Within DFT (r2SCAN), NiSc₂Si [P2₁/m, No. 11] is found to have a mean Bader basin volume (Sc) of 11.7 Å³, a mean Bader basin volume (Ni) of 21.4 Å³ and a mean Bader basin volume (Si) of 25.2 Å³.
In₃CoY₃Si₂ [P6̄2m, No. 189] was studied in DFT (r2SCAN), where its mean Bader basin volume (Y) equals 16.3 Å³, its mean Bader basin volume (Co) equals 18.0 Å³, its mean Bader basin volume (In) equals 22.9 Å³ and its mean Bader basin volume (Si) equals 27.1 Å³.
Nb₅LiO₈ [P2₁/c, No. 14] was studied in DFT (r2SCAN), where its mean Bader basin volume (Li) equals 3.6 Å³, its mean Bader basin volume (Nb) equals 12.2 Å³ and its mean Bader basin volume (O) equals 14.3 Å³.
Within DFT (r2SCAN), Rb3Sc(OH)6 [R-3c] is found to have a mean Bader basin volume (Rb) of 25.7 Å³, a mean Bader basin volume (Sc) of 8.5 Å³, a mean Bader basin volume (O) of 17.8 Å³ and a mean Bader basin volume (H) of 3.5 Å³.